Calculated properties

r²SCAN predicts that MgPd3Pt2 in P21/m has a mean Bader charge (Mg) of 1.62 e, a mean Bader charge (Pd) of -0.20 e and a mean Bader charge (Pt) of -0.51 e.
r²SCAN gives Cs₄PbF₆ in R3̄c a mean Bader charge (Cs) of 0.90 e, a mean Bader charge (Pb) of 1.52 e and a mean Bader charge (F) of -0.85 e.
r²SCAN+rVV10 gives Ag₂Te₂Se₃ in P1̄ a mean Bader charge (Ag) of 0.33 e, a mean Bader charge (Te) of 0.32 e and a mean Bader charge (Se) of -0.44 e.
r²SCAN predicts that MgTi₅Mn₄ in P4/mmm has a mean Bader charge (Ti) of 0.96 e and a mean Bader charge (Mn) of -1.35 e.
r²SCAN gives AgZnAl in P3m1 a mean Bader charge (Ag) of -0.44 e, a mean Bader charge (Zn) of 0.09 e and a mean Bader charge (Al) of 0.35 e.
r²SCAN+rVV10 predicts that Sr6I7Br5 in Amm2 has a mean Bader charge (Sr) of 1.58 e, a mean Bader charge (I) of -0.77 e and a mean Bader charge (Br) of -0.81 e.
r²SCAN+rVV10 predicts that BaPt2BiSb in P21/m has a mean Bader charge (Ba) of 1.31 e, a mean Bader charge (Pt) of -0.98 e, a mean Bader charge (Bi) of 0.28 e and a mean Bader charge (Sb) of 0.36 e.
r²SCAN gives Y6Mg5Sn in Cmmm a mean Bader charge (Y) of 1.10 e, a mean Bader charge (Mg) of -0.83 e and a mean Bader charge (Sn) of -2.46 e.
r²SCAN predicts that Cu₃RuS₄ in I4̄2m has a mean Bader charge (Cu) of 0.60 e, a mean Bader charge (Ru) of 0.76 e and a mean Bader charge (S) of -0.64 e.
r²SCAN gives ScPd₂Al₂ in C2/m a mean Bader charge (Sc) of 1.61 e, a mean Bader charge (Pd) of -2.05 e and a mean Bader charge (Al) of 1.25 e.
r²SCAN gives Ca₂Au₆In in P3̄m1 a mean Bader charge (Ca) of 1.49 e, a mean Bader charge (Au) of -0.60 e and a mean Bader charge (In) of 0.65 e.
r²SCAN+U predicts that Ba₃FeSn₂O₉ in P3̄m1 has a mean Bader charge (Ba) of 1.58 e, a mean Bader charge (Fe) of 1.97 e, a mean Bader charge (Sn) of 2.55 e and a mean Bader charge (O) of -1.31 e.
r²SCAN gives SrBiO(AsO₄) in P1̄ a mean Bader charge (Sr) of 1.68 e, a mean Bader charge (Bi) of 1.95 e, a mean Bader charge (As) of 2.79 e and a mean Bader charge (O) of -1.29 e.
r²SCAN gives YScMg₂Ag₄ in R3̄m a mean Bader charge (Y) of 1.64 e, a mean Bader charge (Sc) of 1.56 e, a mean Bader charge (Mg) of 1.50 e and a mean Bader charge (Ag) of -1.55 e.
r²SCAN gives Ti₅TaRh₂ in I4/mmm a mean Bader charge (Ti) of 0.97 e, a mean Bader charge (Ta) of -0.97 e and a mean Bader charge (Rh) of -1.95 e.
r²SCAN+rVV10 predicts that (Cl3)(AsF6) in P21/c has a mean Bader charge (As) of 3.26 e, a mean Bader charge (Cl) of 0.28 e and a mean Bader charge (F) of -0.68 e.